crystal & symmetry & system & method & remark & surface energy γ [J m-2] \\
\hline
PdAu$_3$In$_3$Sn$_3$ & P3m1 & (11$\bar{2}$0) surface, 4.4 Å film & HISS & doubtful: it includes the strain energy of another functional's geometry & 0.8 \\
Sn$_2$HgBi$_2$ & P$\bar{1}$ & (100) surface, 8.8 Å film & DFT-LDA & doubtful: it includes the strain energy of another functional's geometry & 0.6 \\
TaIr$_5$ & Cmmm & (010) surface, 17.4 Å film & DFT (PBEsol) & - & 3.0 \\
ZnHfN$_2$ & P3m1 & (11$\bar{2}$0) surface, 8.1 Å film & PET-OMat-S (machine-learned potential) & - & 1.5 \\
La2Fe3 & P-3m1 & (10-10) surface, 10.5 Å film & PET-OMat-S (machine-learned potential) & - & 1.1 \\
LaPtInGa$_2$ & P4/nmm & (100) surface, 4.4 Å film & HISS+SOC & doubtful: it includes the strain energy of another functional's geometry & 1.1 \\
Sc$_2$IrAl & P4/mmm & (110) surface, 7.0 Å film & BEEF-vdW & - & 1.5 \\
KIrS$_2$ & P$\bar{3}$m1 & (11$\bar{2}$0) surface, 3.7 Å film & HSE06 hybrid DFT & - & 0.8 \\